Computed values

Within PBE+D3(BJ), Sb$_2$Se$_{25}$ in C2, monoclinic (far pair) (remark: doubtful: it includes the strain energy of another functional's geometry) is found to have an interaction energy of the pair (negative for attraction) of -0.093 eV. In$_8$RuP$_6$As$_3$ in Cm, monoclinic (close pair) was studied in PBE (remark: doubtful: it includes the strain energy of another functional's geometry), where its interaction energy of the pair (negative for attraction) equals -0.282 eV. Within optB86b-vdW, Sn2Pt2S2SbSe5 in P3m1 (middle pair) (remark: doubtful: it includes the strain energy of another functional's geometry) is found to have an interaction energy of the pair (negative for attraction) of 0.905 eV. Ga2Al6SiN7 in Fmm2 (close pair) was studied in MACE-MPA-0 (machine-learned potential), where its interaction energy of the pair (negative for attraction) equals -1.981 eV. W4PS5Se2 in P3m1 (close pair) was studied in PET-OMAD-S+D3(BJ) (machine-learned potential), where its interaction energy of the pair (negative for attraction) equals 0.217 eV. CdIn$_6$As$_4$Sb$_3$ in P1, triclinic (far pair) was studied in r2SCAN, where its interaction energy of the pair (negative for attraction) equals 0.086 eV. Within PBEsol, Y$_2$Sc$_2$Si$_2$O$_9$F in P1, triclinic (close pair) (remark: doubtful: the reference from which the result counts may be unsound) is found to have an interaction energy of the pair (negative for attraction) of -1.806 eV. K$_4$Ta$_2$Sb$_2$O$_{11}$N in Amm2, orthorhombic (close pair) was studied in PET-OMat-S (machine-learned potential), where its interaction energy of the pair (negative for attraction) equals -0.266 eV. Within r2SCAN, InGe$_{14}$Si$_3$ in P3, trigonal (far pair) (remark: doubtful: the cell, or its vacuum, may be too small for this result) is found to have an interaction energy of the pair (negative for attraction) of 0.137 eV. B$_{11}$SiAs$_2$ in C2/m, monoclinic (close pair) was studied in r2SCAN (remark: doubtful: the cell, or its vacuum, may be too small for this result), where its interaction energy of the pair (negative for attraction) equals 0.734 eV. Within LDA, Zr$_3$Ti$_{10}$Mo$_2$N$_{15}$ in C2/m, monoclinic (far pair) (remark: doubtful: it includes the strain energy of another functional's geometry) is found to have an interaction energy of the pair (negative for attraction) of 0.010 eV. Cs2Os4O11N in C2 (middle pair) was studied in PET-MAD-S 1.6 (machine-learned potential) (remark: doubtful), where its interaction energy of the pair (negative for attraction) equals -0.001 eV. GaAl$_6$SiAs$_8$ in Pmm2, orthorhombic (far pair) was studied in PBEsol (remark: doubtful), where its interaction energy of the pair (negative for attraction) equals -0.154 eV. Si$_7$P in R-3m, rhombohedral (close pair) was studied in MACE-MPA-0 (machine-learned potential), where its interaction energy of the pair (negative for attraction) equals 0.370 eV. Na$_5$MgAg$_2$O$_4$ in C2, monoclinic (far pair) was studied in PBEsol (remark: doubtful: the reference from which the result counts may be unsound), where its interaction energy of the pair (negative for attraction) equals 0.154 eV. Hg$_9$Zn$_9$P$_2$S$_{16}$ in Cm, monoclinic (middle pair) was studied in CHGNet 0.3.0+D3(BJ) (machine-learned potential), where its interaction energy of the pair (negative for attraction) equals -0.114 eV. Within AM05, Hf2Sn6PS15 in Cm (close pair) (remark: doubtful: it includes the strain energy of another functional's geometry) is found to have an interaction energy of the pair (negative for attraction) of -0.568 eV. Within optB88-vdW, In$_7$SnSb$_6$As$_2$ in Fmm2, orthorhombic (close pair) (remark: doubtful: it includes the strain energy of another functional's geometry) is found to have an interaction energy of the pair (negative for attraction) of 0.345 eV. Within r2SCAN, Cd$_9$TeSe$_8$ in R3m, rhombohedral (far pair) is found to have an interaction energy of the pair (negative for attraction) of -0.033 eV. Within PBE, Li$_4$Pt$_4$ZnGa$_7$ in Immm, orthorhombic (close pair) (remark: doubtful: it includes the strain energy of another functional's geometry) is found to have an interaction energy of the pair (negative for attraction) of 0.047 eV. Within WC, AlGe10Si in P1 (close pair) (remark: doubtful: it includes the strain energy of another functional's geometry) is found to have an interaction energy of the pair (negative for attraction) of 0.516 eV. Ga5AlSiAs5 in R3 (middle pair) was studied in SevenNet-l3i5 (machine-learned potential), where its interaction energy of the pair (negative for attraction) equals -0.130 eV. Within PBEsol, GaSi$_5$N$_8$ in P-1, triclinic (far pair) (remark: doubtful: it includes the strain energy of another functional's geometry) is found to have an interaction energy of the pair (negative for attraction) of -0.189 eV.